Computed values

AlPTeSe₃ (space group P1) by MACE-MPA-0+D3(BJ) (machine-learned potential) → shear modulus (Hill average) 11.91 GPa, Young's modulus (Hill average) 31.09 GPa, Poisson's ratio (Hill average) 0.305, longitudinal speed of sound in a polycrystal 3.150 km/s, transverse speed of sound in a polycrystal 1.669 km/s, elastic Debye temperature 184.3 K
Hf₂CuPdAl₂ (space group C2/m) by HSE06 hybrid DFT → calculated band gap 0.0 eV
ScTaO4 (space group Cmmm) by HISS → transverse speed of sound in a polycrystal 4.020 km/s, elastic Debye temperature 587.2 K
LuScTa₂O₈ (space group I4̄m2) by r2SCAN meta-GGA → hole mass (harmonic mean over directions) 1.543 m_e
ZnSnO3 (space group R-3), on the lattice of ZnTiO3 by DFT (PBEsol) → mean distance to the nearest neighbour 1.956 Å, mean distance from the Sn site to its 6 nearest neighbours 2.033 Å
Ba2Ca8ZnCd (space group I4/mmm) by DFT (PBEsol) → longitudinal speed of sound in a polycrystal 3.381 km/s, transverse speed of sound in a polycrystal 1.906 km/s, elastic Debye temperature 188.1 K
NaCaBN₂ (space group I4̄m2) by sX-LDA → calculated smallest direct gap 2.559 eV
CdMg₃Te₄ (space group Pmm2) by PET-OMat-S (machine-learned potential) → formation energy -0.8 eV/atom